DFT results

ferroelectric orthorhombic HfO2, titanium-on-hafnium substitution (TiHf), charge -1, spin 1/2, about C1 symmetry, nucleus: Hf with 7 O at 2.05 to 2.29 Å, 3.37 Å from the atom with the most spin | HSE06 hybrid DFT (remark: hardly checked against measurements for such a metal; the electron may be partly the host's own; the isotropic part lacks core polarization) | ¹⁷⁷Hf principal hyperfine coupling constant (smallest in magnitude) 6.85 MHz | ¹⁷⁷Hf HFC principal value Aii (second largest in magnitude) 7.31 MHz | ¹⁷⁷Hf principal hyperfine coupling constant (largest in magnitude) 7.62 MHz